DFT results

| formula | symmetry | method | mean nearest-neighbour (NN) distance of manganese for a coordination number of 7 [angstrom] | mean nearest-neighbour (NN) distance of iron for a coordination number of 7 [angstrom] |
|---|---|---|---|---|
| B₈Fe₇Mn | No. 8 | DFT-PBEsol | 2.133 | 2.123 |